Calculated properties

DFT-LDA run on PbSnSeTe (R3m, #160), (11-20) facet, 8.9 Å film finished: electron affinity (EA) = 4.0 eV
PBE+D3 run on ordered ZnTe0.75Se0.25 (Amm2, #38) (remark: doubtful: it includes the strain energy of another functional's geometry) finished: enthalpy of formation = -0.5 eV atom⁻¹
r²SCAN run on TaWMoP3 (Amm2, #38), (010) facet, 6.5 Å film finished: workfunction = 4.5 eV
DFT-LDA run on zinc blende GaSb, (110) facet, 8.8 Å film finished: VBM depth below vacuum = 4.6 eV [expt.: ionisation energy = 4.79 eV (single crystal, (110) face, 1x1 surface)]
r²SCAN run on BaSr4Ta2Nb2O15 (P3m1, #156) finished: calculated band gap = 3.7 eV
GGA-PBEsol run on Cd4SeSTe2 (Pm, #6) finished: E_mix (ref. Cd2STe and Cd2SeTe, both P3m1) = -0.165 meV per atom
GGA-PBE run on beta-Sn3N4 (P6_3/m, #176) finished: bulk modulus B_0 = 105 GPa [expt.: Sn3N4 (γ, spinel, Fd-3m): bulk modulus = 149 GPa (equation of state)]
GGA-PBE run on MgSb2 (P2_1/m, #11), (100) facet, 9.1 Å film finished: workfunction = 4.3 eV
PBEsol0 run on SnSSe (P3m1, #156), P-for-Se substitution (PSe) (site 2 of 3), 1 in 12 finished: calculated gap between the highest occupied and lowest unoccupied levels = 0.418 eV, largest atomic spin magnetic moment = 0.217 Bohr magnetons
GGA-PBEsol run on cubic perovskite BaMoO3 (Pm-3m, #221), neutral Ba vacancy (VBa), 40-atom cell finished: DOS within ~0.4 eV of E_F = 0.356 states/eV per atom
GGA-PBEsol run on VPtSi (F-43m), neutral V vacancy, 24-atom cell finished: DOS within ~0.4 eV of E_F = 0.699 states/eV per atom, spin polarization ratio near the Fermi energy = 44.44 %, M_tot per cell = 2.766 Bohr magnetons, largest atomic spin magnetic moment = 0.473 Bohr magnetons
r²SCAN run on Co2PdNi2 (I4mm, #107) finished: DOS within ~0.2 eV of E_F = 0.823 states/eV per atom, spin polarization ratio near the Fermi energy = -64.08 %, largest atomic spin magnetic moment = 2.020 Bohr magnetons